Computed values

compound  case  theory  Co-O distance (bond that the reaction breaks) [Å]  Co-O Mayer bond order (bond that the reaction breaks)  Al-H distance (bond that the reaction breaks) [Å]  Al-H Mayer bond order (bond that the reaction breaks)  Co-H distance (bond that the reaction forms) [Å]  Co-H Mayer bond order (bond that the reaction forms)
intermediate of the gas-phase ligand exchange Co(acac)2 + AlH(CH3)2 → CoH(acac) + Al(acac)(CH3)2  quartet, with both the old and the new bonds; acac: acetylacetonate  ωB97X-D3(BJ)  2.00  0.56  1.71  0.56  1.74  0.43